Calculated properties

formula & system & method & remark & Cartesian interatomic force constant along the bond [eV/Å²] & contribution of the assigned motion to the band [%] \\
\hline
AlN(10-10), with one NH2 on each top Al and one H on each top N & band of the Hf-N stretch of N bonded to two C and Hf (mixed with the rock of CH3 bonded to N; 2 modes per cell) at the reacting site after the step N-H* + Hf(NMe2)4 → N-Hf(NMe2)3* + HNMe2, 0.9 nm² cell & r2SCAN+rVV10 & noisy force constants; the product may have lower forms & 15.5 & 33 \\